Simulation summary

| Compound | Symmetry | System | Functional | Remark | H binding energy (one added atom) [eV] | Excess volume of the cell with one added H atom over the pristine cell [Å³] | net cell magnetic moment change ΔM for one added H atom [μ_B] |
|---|---|---|---|---|---|---|---|
| Dy2Tm3Pd2Tl | I-42m | interstitial H | r²SCAN | 4f moments left out | 1.24 | 0.0 | -1.17 |
| MgRh2Ge | #225 | H_i | PBEsol | - | -0.73 | 5.5 | 0.00 |
| ScCo2SiC | #63 | H_i | r²SCAN | - | -0.64 | 2.3 | 0.00 |
| Pd9Tl2Pb | P4/mmm | interstitial H | r²SCAN | - | 0.53 | 2.1 | 0.00 |
| ThCo3 | #12 | H_i | r²SCAN | - | 0.23 | 2.5 | 0.32 |
| SrSmAl6 | #187 | H_i | r²SCAN | 4f moments left out | 0.15 | -1.4 | 0.00 |
| ZrGa3 | #139 | H_i | r²SCAN | - | -0.52 | 2.6 | 0.00 |
| Y4Ni2ZnSn | I4/mcm | interstitial H | r²SCAN | - | 0.77 | 0.8 | 0.83 |
| PrScPt | #139 | H_i | r²SCAN | 4f moments left out | 0.85 | 0.1 | 0.92 |
| ThMg2 | Fd-3m | interstitial H | r²SCAN | - | 0.50 | 4.1 | 0.00 |
| TbAl3 (terbium trialuminide) | #166 | H_i | r²SCAN | 4f moments left out | -0.26 | 3.7 | 0.00 |
| Li2PtSi3 | #194 | H_i | BEEF-vdW | - | -1.04 | 4.9 | 0.00 |
| LaThNi4 | Cmmm | interstitial H | r²SCAN | - | 0.73 | 6.6 | 0.00 |
| ThNiAl | #189 | H_i | r²SCAN | - | 0.08 | 6.4 | 0.00 |
| ScW2B6 | #191 | H_i | r²SCAN | - | -2.22 | 3.9 | 0.00 |
| AcThNi4 | #129 | H_i | r²SCAN | - | 0.97 | 6.0 | 0.00 |
| ScZrNi | #69 | H_i | r²SCAN | - | 0.87 | 5.2 | 0.00 |
| BaSr3Al8 | #99 | H_i | r²SCAN | - | 0.40 | 1.8 | 0.00 |
| VRe2Si2 | #139 | H_i | r²SCAN | - | -0.70 | 3.8 | 1.14 |
| Re5Al4Si6 | I4 | interstitial H | r²SCAN | - | -1.70 | 4.5 | 0.00 |
| Ir4SnB4 | P42/n | interstitial H | r²SCAN | - | -0.33 | 3.2 | 0.00 |
| ThSi2 | I41/amd | interstitial H | r²SCAN | - | -0.42 | 0.2 | 0.00 |
| WReSiB | #63 | H_i | r²SCAN | - | -1.28 | 3.5 | 0.00 |
| Rh4Ge5 | #116 | H_i | r²SCAN | - | -0.51 | 2.4 | 0.00 |
| V3Ge4Si2 | C222 | interstitial H | r²SCAN | - | -0.85 | 3.6 | 0.66 |
| VIrGe | #62 | H_i | r²SCAN | - | -0.33 | 2.6 | 0.04 |
| Ir3Ga2Ge5 | #139 | H_i | r²SCAN | - | -0.76 | 2.2 | 0.00 |
| ErRh3B2 | P6/mmm | interstitial H | r²SCAN | 4f moments left out | -0.39 | 3.1 | 0.00 |
| TbAl2 (terbium dialuminide) | #227 | H_i | r²SCAN | 4f moments left out | -0.10 | 2.6 | 0.00 |
| BaSrAl6 | #38 | H_i | r²SCAN | - | 0.48 | -1.4 | 0.00 |
| ErCo2Si2 | #139 | H_i | r²SCAN | 4f moments left out | -0.30 | 3.0 | 1.24 |
| UCu2Si2 | I4/mmm | interstitial H | r²SCAN | - | -0.59 | 2.1 | 0.04 |